PET-OMAD-S (machine-learned potential) predicts that CaCl2 (Fm-3m, cubic) has a VRH shear modulus G of 14.71 GPa, a Hill-averaged Young's modulus of 39.58 GPa, a structural energy difference relative to the Pnnm form of 24.63 meV per atom, a Poisson's ratio from the Hill-averaged bulk and shear moduli of 0.345, an aggregate compressional wave velocity VP of 4.949 km s⁻¹ and an aggregate shear-wave velocity VS of 2.408 km s⁻¹.